Computed values

1. ZrSi2 (space group Cmcm), diffusion of interstitial Rh, axes c < a < b: r2SCAN meta-GGA Bader charge of Rh (in the lowest state) -2.10 e, magnetic moment of Rh (in the lowest state) 0 μB, relaxation volume (in the lowest state) 16.3 Å³, shortest Rh-Si distance (in the lowest state) 2.30 Å, shortest Rh-Zr distance (in the lowest state) 2.96 Å
2. VN (space group P-6m2), Rh on V's site: r2SCAN meta-GGA Bader charge of Rh 0.50 e, magnetic moment of Rh 0 μB, relaxation volume 3.4 Å³, shortest Rh-N distance 2.08 Å, shortest Rh-V distance 2.60 Å